{"formula": "orthorhombic ScNiAlO4", "sg": "Imma", "xc": "r²SCAN", "remark": "not the ground state", "lattice parameter a [Å]": 5.841, "b lattice parameter [Å]": 6.018, "c-axis lattice parameter [Å]": 8.263}
{"formula": "monoclinic Ti2VN3", "sg": "P21/m", "xc": "PBEsol", "lattice parameter a [Å]": 5.095, "b lattice parameter [Å]": 2.943, "c-axis lattice parameter [Å]": 7.207, "theoretical density [g/cm³]": 5.798, "average nearest-neighbor distance ⟨dNN⟩ [Å]": 2.050, "cell angle beta (conventional cell) [°]": 90.14}
{"formula": "monoclinic CaCdI4", "sg": "C2/m", "xc": "r2SCAN+D3(BJ)", "lattice parameter a [Å]": 15.89, "b lattice parameter [Å]": 4.358, "c-axis lattice parameter [Å]": 7.551}
{"formula": "BaCoO3", "sg": "R-3m", "xc": "PBEsol", "lattice parameter a [Å]": 5.561, "c-axis lattice parameter [Å]": 20.58}